compound	system	method	remark	adsorption energy for molecular (undissociated) adsorption, negative if favourable [eV]
OH/NH-covered β-Si3N4(0001), with 6.0 OH nm⁻² and 6.0 NH nm⁻²	aniline adsorbed, surface cell area 1.50 nm²	HSE06-D3(BJ)//r2SCAN+rVV10	not checked against measurements; the slab has a lower form	-0.83
amorphous SiO2 with 4.1 OH per nm²	MoOCl4 adsorbed on a full inhibitor layer of butylphosphonic acid (bound by BuPO3H2 + OH* → PC4H10O3* + H2O; 3.4 per nm²), 1.45 nm² cell	HSE06-D3(BJ)//r2SCAN+rVV10	not checked against measurements; one patch of a glass that a learned potential made; the slab has a lower form	-0.96